Simulation summary

| Crystal | Symmetry | System | Functional | Remark | Result |
|---|---|---|---|---|---|
| HfO2 | Pca21 | Al on Hf's site next to interstitial H, charge +1, spin 1/2, about C1 symmetry | PBEsol on HSE06 geometries | a lower, rearranged state exists; the electron may be partly the host's own | net spin on all the Al atoms 0.00 electrons; net spin on all the H atoms 0.00 electrons; net spin on all the Hf atoms -0.02 electrons; net spin on all the O atoms 1.02 electrons |
| AlN | - | Zn_Al–Zn_Al complex, charge 0, spin 1, about Cs symmetry, nucleus: N with 2 Al at 1.86 to 1.87 Å and 2 Zn at 1.98 to 2.20 Å, with the most spin | r2SCAN on HSE06 geometries | sensitive to the k-mesh | quadrupole coupling eQVzz/h of ¹⁴N 5.15 MHz; net spin on the atom (in its Voronoi cell) 0.613 electrons |
| Cu | Fm-3m | ordered alloy with Ti on 1 of 16 Cu sites, neutral Cu15Ti cell of symmetry Im-3m, in tension along [110], other stresses relaxed | r²SCAN | - | transverse strain (along [001], at 1% tensile strain) -0.9 %; transverse strain (along [001], at 2.5% tensile strain) -2.3 %; transverse strain (along [001], at 5% tensile strain) -4.8 %; transverse strain (along [001], at 6.2% tensile strain) -6.3 %; transverse strain (along [001], at 7.5% tensile strain) -7.9 %; transverse strain (along [001], at 10% tensile strain) -12.2 % |
| clean Pd(111) surface | - | Cl atom (in Cl3Si; bonded to Si; one of 2 alike) of reacted SiHCl3 (split into Cl3Si (on Pd) and H (on Pd)), surface coverage 0.95 nm⁻² | RPBE ΔSCF on r2SCAN+rVV10 geometries | not checked against measurements; other products may be lower | core-level Cl 2p3/2 binding-energy shift (relative to Cl bonded to Si in gaseous SiHCl3, after adding the adsorbate-free surface's work function) -3.14 eV |
| Ta2AlC | P6_3/mmc, #194 | vacancy-mediated Si diffusion, occupying the Al lattice site, associated with a missing Al atom | PBEsol on r2SCAN geometries | the same calculation in r2SCAN missed its lab check; diffusion in real samples may be far faster | activation energy of diffusion with equilibrium vacancies (against bulk Al) 3.57 eV |
| clean Mo(110) surface | - | one impact of a neutral 50 eV Ar atom, normal incidence, aim line 1.56 Å off one topmost Mo and 1.68 Å off a second topmost Mo, 0 K, frame of greatest force on the projectile | PBEsol on r2SCAN geometries | not checked against measurements; one trajectory, not a mean | potential energy (relative to the slab at rest and the projectile far away) 27.60 eV |
| a-Al2O3/a-InGa3Zn2O8 stack | - | model's only O atom bonded to three Al and one Ga in the amorphous Al2O3 in a stack | PBEsol on HSE06 geometries | atoms' shifts narrowly missed their lab check; one small model of the interface | initial-state O 1s binding-energy shift (relative to the mean line inside the amorphous Al2O3) 0.71 eV |
| interstitial chlorine in amorphous indium gallium zinc oxide (In:Ga:Zn = 1:2:1) | - | site-averaged | HISS | a learned potential made the glass; not checked against measurements; a lower hop is often missed; one hop doesn't show how mobile it is | lowest single-hop barrier (charge -1, Cl moves to another place) 1.37 eV |
| H transfer from adsorbed CH3 to the Mo/Si-terminated tetragonal MoSi2(110) surface to give CH2* and H* | - | - | harmonic transition-state theory on optB88-vdW//rev-vdW-DF2 | the same calculation in rev-vdW-DF2 missed its lab check on barriers | log10 of the forward rate constant in s⁻¹ (200 °C) 8.7; log10 of the forward rate constant in s⁻¹ (300 °C) 9.5; log10 of the forward rate constant in s⁻¹ (400 °C) 10.0; log10 of the backward rate constant in s⁻¹ (300 °C, per site at unit coverages) 7.8 |
| a-HfO2/a-InGaZn4O7 stack | - | O atom (bonded to 1 Al at 1.82 Å, 1 Ga at 1.89 Å and 1 In at 2.08 Å; bonded to the added Al; 3.3 Å into the amorphous InGaZn4O7 from the interface) at Al on Zn's site with added H (charge +2; 3.6 Å into the amorphous InGaZn4O7 from the interface) in a stack | HSE06 ΔSCF | atoms' shifts narrowly missed their lab check; one small model of the interface | core-level O 1s binding-energy shift (relative to the mean line inside the amorphous InGaZn4O7 without the defect) 1.31 eV |
| baddeleyite (ZrO2) | - | Al_Zr–Y_Zr complex, charge -1, spin 1/2, about C1 symmetry, nucleus: Al with 6 O at 1.86 to 2.12 Å, part of the defect, 1.89 Å from the atom with the most spin | HSE06 | this charge is never the stable one; the isotropic part lacks core polarization | principal ²⁷Al hyperfine value (smallest in size) -12.2 MHz; principal ²⁷Al hyperfine value (middle in size) -14.4 MHz; principal ²⁷Al hyperfine value (largest in size) -15.0 MHz |
| IrSi | Pnma, #62 | Ar bound to the Ir vacancy | r²SCAN | not checked against measurements; the small cell strains the interstitial, raising its energy | log10 of the vacancies per host atom needed to trap half of the Ar (100 °C) -29.4; log10 of the vacancies per host atom needed to trap half of the Ar (400 °C) -16.4; log10 of the vacancies per host atom needed to trap half of the Ar (800 °C) -10.3 |
| a-GaZnO (Ga:Zn = 1:1) | - | Ga atom (bonded to 4 O; 3.64 Å from the defect) at an O vacancy (charge +2; the missing O was bonded to 2 Ga and 1 Zn; nearest metals Zn at 1.5 Å, Ga at 2.1 Å, Ga at 2.9 Å, Zn at 3.1 Å and Ga at 3.3 Å) | r²SCAN | such values missed their lab check; a learned potential made the glass; includes a lasting rearrangement of the glass | quadrupole coupling C_Q of ⁷¹Ga -16.7 MHz; field-gradient asymmetry η 0.69 |
| α-cristobalite SiO2(101) surface with 4.9 single silanol groups per nm² | - | band of the Si-O stretch of O bonded to B and Si (mixed with the B-Cl stretch of Cl bonded to B; one mode per cell) at the reacting site after the step O-SiMe3* + BCl3 → O-BCl2* + SiMe3Cl (earlier: SiMe3(NMe2) binds at O-H and loses NMe2 as HNMe2), cell covering 1.6 square nanometres | rev-vdW-DF2 | such values missed their lab check in r2SCAN+rVV10; the product may have lower forms | harmonic wavenumber 837 cm-1 |
| the reaction RuCp2* + O* → Ru(cyclo[CCHCHCHCH])(Cp)* + OH* on Ru(10-15) precovered with 8.9 O per nm² | - | 1.69 nm² cell | rev-vdW-DF2 | this method missed its lab check on clean surfaces' barriers; the layer rearranges into a higher form than its reference, and a lower one may exist; an adsorbate's ring lies on the surface, and has nearly left its metal; the layer rearranges into a lower form than its reference; the layer has a lower arrangement that the search missed; the barrier may be far too high, as the path may not begin at the reactant's lowest pose; the search may have missed a lower arrangement of the layer | activation barrier from the separately adsorbed reactants 1.47 eV |
| cubic Sc2O3 | - | F_O–Zr_Sc complex, charge 0, on the Sc site with 6 O at 2.08 to 2.16 Å, atom: F with 3 Sc at 2.14 to 2.27 Å, 1 Zr at 2.64 Å and 4 O at 2.66 to 2.76 Å, part of the defect | r2SCAN ΔSCF | such values missed their lab check, which had only other elements | core-level F 1s binding-energy shift (relative to F on O's site at charge +1) -0.68 eV; initial-state part of the F 1s shift (relative to F on O's site at charge +1) -0.48 eV; final-state (screening) part of the F 1s shift (relative to F on O's site at charge +1) -0.20 eV |
| W on the Co site at the Σ11 (113)[1-10] symmetric tilt grain boundary in fluorite CoSi2 | - | areal solute density 1/0.94 nm⁻² | RPBE | not checked against measurements | segregation energy from its most stable form, off the lattice sites beside an empty Co site, in bulk CoSi2 (negative if bound) (most stable site) -1.65 eV |
| bare Ag(111) surface | - | ordered monolayer of the thiol C11H22S (R-SH → RS* + ½ H2, R = undec-10-enyl) | rev-vdW-DF2 | not checked against measurements; without the metal adatoms that real thiolates bind; a small difference, which magnifies errors | reaction energy per added molecule (on going from 3.97 to 4.63 per nm², negative if favourable) -1.6 eV; reaction energy per added molecule (on going from 4.63 to 5.56 per nm², negative if favourable) -0.9 eV |
| otherwise clean GaN(10-10) | - | reaction OH* + H* → O* + H2(g) (elimination from an adsorbed fragment; the group's H leaves with the other site's H, and its O atom bonds to that site) at two bonded surface atoms (Ga-OH and N-H), 1.32 nm² cell | r2SCAN+rVV10 | - | zero-point correction to the activation barrier -0.25 eV; zero-point correction to the reaction energy (to the separated products) -0.33 eV |
| BN | F-43m, #216 | Si_B–V_B complex, charge -1, spin 1/2, about Cs symmetry, nucleus: Si with 4 N at 1.62 to 1.74 Å, part of the defect, 3.97 Å from the atom with the most spin | HSE06 | the isotropic part lacks core polarization | principal ²⁹Si hyperfine value (smallest in size) -0.19 MHz; principal ²⁹Si hyperfine value (middle in size) -0.49 MHz; principal ²⁹Si hyperfine value (largest in size) -2.09 MHz |
| Al(N(CH3)2)3 adsorbed on Al/Sc-terminated Al3Sc(111) precovered with 2.0 Me-amd per nm² | - | 2.03 nm² cell, Me-amd: N,N'-dimethylacetamidinate | rev-vdW-DF2 | this method missed its lab check on clean surfaces | adsorption energy (negative if bound) -1.56 eV; change in adsorption energy from the clean surface (positive if weaker) 0.47 eV |
| Si2CN4 | Aea2, #41 | Mn_i | HSE06 | a lower state may be missing; this method missed its lab check on levels | emission width at 300 K (electron capture at charge +2) 0.71 eV |
| α-Al2O3 | R-3c, #167 | Si_Al–Si_Al complex, defect charge +1, electron spin 1/2, point symmetry ~C1 | PBEsol on HSE06 geometries | this charge is never the stable one | net spin on all the Al atoms 0.05 electrons; net spin on all the O atoms 0.47 electrons; net spin on all the Si atoms 0.48 electrons |
| amorphous In-Ga-Zn oxide (In:Ga:Zn = 5:1:3) | - | In atom (neighbours O at 2.04, 2.07, 2.08, 2.29 and 2.35 Å; nearest metal Zn at 3.09 Å; 2.56 Å from the defect) at an O vacancy (charge +2; the missing O was bonded to 2 In and 2 Zn; nearest metals In at 2.1 Å, Zn at 2.4 Å, In at 2.6 Å, Zn at 2.8 Å and Zn at 2.8 Å) | r²SCAN | such values missed their lab check, which had only other elements; a learned potential made the glass; includes a lasting rearrangement of the glass | quadrupole coupling C_Q of ¹¹⁵In 257 MHz; field-gradient asymmetry η 0.55 |